## elemental silicon-I
DFT-PBE results
cell parameter a: 5.469 angstrom
mass per unit volume: 2.281 g cm⁻³
avg. NN distance r_NN: 2.368 angstrom
average distance d_avg from Si to the 4 nearest atoms: 2.368 angstrom
experiment: a = 5.43 Å (face-centred cubic), density = 2.33 g/cm³ (cubic, 298 K)